BeZnGe2N4 (I-4), under 1.5 GPa pressure; HISS+SOC; theoretical band gap 4.76 eV
Pt3Cu2 (R-3m), at 16 GPa; MEAM (force field); atomic volume 13.2 Å³/atom
BaAlAs2O8 (P-3m1); SCAN+rVV10; heat of formation -2.09 eV/atom
Pd2In3 (P-3m1); rVV10; atomic volume 21.3 Å³/atom
LiSr2LaSe4 (P2/m); HSE06 hybrid DFT; conduction-band effective mass 0.43 m_0
Tl2CuSbS4 (I-42m); DFT-LDA; mean density of states in a window of roughly ±0.2 eV centred on E_F 0.340 states/eV per atom
Cd2ZnSe3 (Cm); DFT (PBEsol); largest normal-mode wavenumber at the simulation cell's Brillouin-zone center 218.2 cm-1
CsRbCaH4 (I4mm); DFT (PBEsol); ε(0) 9.5
CsK2BiF6 (R3), under 6 GPa pressure; WC; theoretical minimum direct band gap 4.894 eV
ordered PbSe0.5Te0.5 (Pmmn); vdW-DF3-opt1 (remark: doubtful: it includes the strain energy of another functional's geometry); heat of formation -0.46 eV/atom
Pt3Se4TeS (Cm); vdW-DF3-opt2; atomic volume 20.9 Å³/atom
Mg6CdO7 (Immm); HSE12; theoretical band gap 4.61 eV
TiS2Br2 (C2/m); PET-OMat-S+D3(BJ) (machine-learned potential); incompressibility 24 GPa
BaRhGeSi2 (I4mm); r²SCAN+SOC; mean density of states in a window of roughly ±0.2 eV centred on E_F 0.392 states/eV per atom
TiPt2 (Immm); HSE06 hybrid DFT; lowest q = 0 optical phonon frequency ν_opt (minus sign if imaginary) 92.19 cm-1
ordered W0.5Mo0.5Si1.75Ge0.25 (I4mm); HSE06 hybrid DFT; atomic volume 13.5 Å³/atom